Simulation summary

*Al(CH3)3 decomposition to *Al(CH3)2 + *CH3 over the Al-terminated (001) facet of θ-phase CuAl2 with acetylacetonate (acac) preadsorbed at 2.2 nm⁻², 1.83 nm² cell, acac: acetylacetonate
functional: rev-vdW-DF2
remark: this method missed its lab check on clean surfaces' barriers; the surface itself rearranges; the layer rearranges into a higher form than its reference, and a lower one may exist; the layer has a lower arrangement that the search missed; the barrier may be too low, as DFT didn't follow the whole path; getting through the layer probably has a higher barrier
activation barrier for the back reaction starting from separately adsorbed products: 1.53 eV

atomic Cl adsorbed on Mo(110), with half a layer of O in threefold hollows (2×1), coverage 0.89 per nm²
functional: r2SCAN+rVV10
E_def(surface): 0.19 eV
interaction energy of the deformed adsorbate and surface: -4.16 eV
E_c^nl contribution to E_ads: -0.21 eV
ΔZPE_ads: 0.04 eV
maximum harmonic frequency of the adsorbate: 295 cm-1

O at an interstitial site in amorphous In-Ga-Zn oxide (In:Ga:Zn = 2:1:3 at. ratio), at a site where it rests at charge 0 as a peroxide ion, with O bonded to In at 2.16 Å, In at 2.25 Å, In at 2.29 Å, and O bonded to Zn at 2.07 Å, Zn at 2.10 Å, Fermi level at the conduction band minimum, against ½O2
functional: DD-PBE0
remark: a learned potential made the glass; not checked against measurements, and a related check on crystals missed; one site in one model
defect formation energy, q = 0: 0.99 eV

SiHCl3 on clean α-Al2O3(0001), coverage 0.73 per nm², intact
functional: r2SCAN+rVV10
remark: at best metastable, as a reacted form is lower in r2SCAN+rVV10; a bond of the surface opens
total Bader charge summed over the adsorbate atoms, net of nuclear charge: -0.03 e
adsorption-induced change in vacuum level, ΔE_vac: 0.32 eV

Σ29 (520)[001] symmetric tilt grain boundary in CsCl-type NiAl
functional: GGA-PBEsol
remark: not checked against measurements
grain-boundary energy, γ_GB: 1.262 J m⁻²

atomic chlorine on the bare Cu(111) surface, coverage 1.14 per nm²
functional: r2SCAN+rVV10
remark: this method missed its lab check
adsorption energy E_ads (negative = exothermic): -3.59 eV
adsorption energy referenced to half a gas-phase Cl2 molecule: -2.28 eV

a-InGaZnO4 (low density, 5.53 g/cc), O atom (bonded to 1 In, 1 Ga and 2 Zn; 3.09 Å from the defect) at interstitial H (charge -1; as H on metal; nearest metals Zn at 1.7 Å, Zn at 1.9 Å, Zn at 2.1 Å, Ga at 2.7 Å and Zn at 2.7 Å)
functional: r²SCAN
remark: such values missed their lab check; a learned potential made the glass; usually not the lowest form at this charge
NQCC C_Q for ¹⁷O: 2.21 MHz
η_Q: 0.70

hcp Re
functional: GGA-PBEsol
remark: the lattice has imaginary phonons at 295 K in one or more functionals
unit-cell parameter a: 2.751 Å
lattice parameter c: 4.4421 Å
expt.: a = 2.76, c = 4.46 Å (hcp, 298 K)